DFT results

Formula & Space group & System & Functional & Volume [A^3/atom] \\
\hline
GaBr2I & P-1 & - & rVV10 & 34.6 \\
Cs4 Cu4 Se1 Te3 & Cm & -3% strain applied along the [100] axis & GGA-PBEsol & 38.7 \\